DFT results

Q: What does hybrid DFT (HSE06) give for monoclinic Cd2Zn2Se3Te in C2, #5?
A: The calculated lowest direct bandgap is 1.706 eV and the hole effective mass mh* harmonically averaged over directions is 0.286 m_0.

Q: What does mBJ give for trigonal GaAl5N6 (gallium aluminum nitride) in P3m1, #156?
A: The calculated lowest direct bandgap is 4.268 eV.

Task: estimate the hybrid DFT (HSE06) result for Rb4ZnSb2 in R-3m.
Answer: calculated lowest direct bandgap 1.403 eV and hole effective mass mh* harmonically averaged over directions 1.916 m_0

Task: estimate the HISS result for tetragonal MgTeO4 in I-4, #82 (lattice parameters set to MgSeO4 values).
Answer: calculated lowest direct bandgap 6.401 eV

Q: What does SCAN give for trigonal BaCa2P2 (barium calcium phosphide) in P-3m1, #164 (+3% strain along the [11-20] axis, no transverse cell relaxation)?
A: The calculated lowest direct bandgap is 1.850 eV.

Task: estimate the hybrid DFT (HSE06) result for monoclinic CdNb2O6 (cadmium niobium oxide) in C2/m, #12.
Answer: calculated lowest direct bandgap 5.019 eV

Task: estimate the DSH result for monoclinic InGaAlP3 (indium gallium aluminum phosphide) in Cm, #8 (lattice parameters set to InGaAlAs3 values).
Answer: calculated lowest direct bandgap 1.837 eV

Task: estimate the TASK result for cubic Pb2AlNbO6 (lead aluminum niobium oxide) in Fm-3m, #225 ([001]–[110] shear strain: +2.4%).
Answer: calculated lowest direct bandgap 3.646 eV